DFT results

According to r2SCAN, Tl-doped 4H-SiC (P6₃mc, 1.56% of Si sites substituted, 7.6×10²⁰ cm⁻³) (uncharged dopants in a regular array, each on a hexagonal site next to 4 carbon atoms, r2SCAN lattice as before doping, 3m symmetry at the dopant, SOC ignored) (remark: not checked against measurements; another form is close in energy, and other methods may prefer it; its carriers are neither clearly free nor bound) has a mag. moment/dopant of 0.90 μ_B, a magnetisation projected onto the Tl atom of 0.06 μ_B and a contribution of Tl's neighbours to the magnetic moment of 0.24 μ_B. According to TASK on r2SCAN geometries, 4H-SiC (P63mc) with a substitutional V concentration of 1.3×10²¹/cm³ (2.78% of C lattice sites) (periodic array of neutral dopants, hexagonal site beside 4 Si, at the undoped r2SCAN lattice, site symmetry m, no SOC) (remark: not checked against measurements; another form is close in energy, and other methods may prefer it) has a mag. moment/dopant of 1 μ_B, a magnetisation projected onto the V atom of 0.93 μ_B and a contribution of V's neighbours to the magnetic moment of -0.05 μ_B. At the TASK on r2SCAN geometries level, heavily doped Si (Fd-3m) with Mn substituting for 0.781% of the host atoms (3.9×10²⁰ cm⁻³) (periodically repeated neutral dopants, lattice constants fixed at the undoped r2SCAN values, no SOC) (remark: not checked against measurements; its carriers are neither clearly free nor bound) shows a mag. moment/dopant of 3 μ_B, a magnetisation projected onto the Mn atom of 3.78 μ_B and a contribution of Mn's neighbours to the magnetic moment of -0.42 μ_B. According to TASK on r2SCAN+rVV10 geometries, Cl-doped 2H-MoS2 (P63/mmc) with 1.56% of S sites substituted (5.8×10²⁰ cm⁻³) (3D bulk layered phase, charge-neutral ordered dopants, undoped r2SCAN+rVV10 cell, dopant site with only a mirror plane (m), no spin-orbit) (remark: not checked against measurements; another form is close in energy, and other methods may prefer it) has a mag. moment/dopant of 1 μ_B, a magnetisation projected onto the Cl atom of 0.07 μ_B and a contribution of Cl's neighbours to the magnetic moment of 0.95 μ_B. According to r2SCAN, GaN (P63mc) with Pb on 6.25% of the Ga sites (2.7×10²¹ cm⁻³) (periodic array of neutral dopants, at the undoped r2SCAN lattice, no spin-orbit coupling) (remark: not checked against measurements; its carriers are neither clearly free nor bound) has a mag. moment/dopant of 0.61 μ_B, a magnetisation projected onto the Pb atom of 0.13 μ_B and a contribution of Pb's neighbours to the magnetic moment of 0.38 μ_B. At the r2SCAN level, GaN (P63mc) at a doping level of 1.2×10²¹ cm⁻³ (2.78% substitution of N by Sn) (periodically repeated neutral dopants, lattice constants fixed at the undoped r2SCAN values, no SOC) (remark: not checked against measurements) shows a mag. moment/dopant of 0.99 μ_B, a magnetisation projected onto the Sn atom of 0.29 μ_B and a contribution of Sn's neighbours to the magnetic moment of 0.16 μ_B. At the TASK on r2SCAN geometries level, In-doped ZnSe (F-43m, 6.25% of Zn sites substituted, 1.4×10²¹ cm⁻³) (periodically repeated neutral dopants, lattice constants fixed at the undoped r2SCAN values, no SOC) (remark: not checked against measurements; its carriers are neither clearly free nor bound) shows a mag. moment/dopant of 1 μ_B, a magnetisation projected onto the In atom of 0.19 μ_B and a contribution of In's neighbours to the magnetic moment of 0.34 μ_B. At the r2SCAN on r2SCAN+rVV10 geometries level, HfS2 (P-3m1) with Re on 2.08% of the Hf sites (3.1×10²⁰ cm⁻³) (bulk layered crystal, periodic array of neutral dopants, at the undoped r2SCAN+rVV10 lattice, no spin-orbit coupling) (remark: not checked against measurements) shows a mag. moment/dopant of 3 μ_B, a magnetisation projected onto the Re atom of 2.12 μ_B and a contribution of Re's neighbours to the magnetic moment of 0.24 μ_B. At the r2SCAN level, AlAs (F-43m) at a substitutional O doping level of 3.4×10²⁰ cm⁻³ (As-site dopant fraction x = 1.56%) (periodic doping, neutral charge state, lattice vectors held at pristine r2SCAN values, 3m symmetry at the dopant, SOC off) (remark: not checked against measurements) shows a mag. moment/dopant of 1 μ_B, a magnetisation projected onto the O atom of 0.05 μ_B and a contribution of O's neighbours to the magnetic moment of 0.17 μ_B. According to TASK on r2SCAN geometries, 3C-SiC:V (F-43m, 1.56% of Si sites, [V] = 7.6×10²⁰ cm⁻³) (periodic doping, neutral charge state, lattice vectors held at pristine r2SCAN values, -42m symmetry at the dopant, SOC off) (remark: not checked against measurements; another form is close in energy, and other methods may prefer it) has a mag. moment/dopant of 1 μ_B, a magnetisation projected onto the V atom of 1.10 μ_B and a contribution of V's neighbours to the magnetic moment of -0.16 μ_B.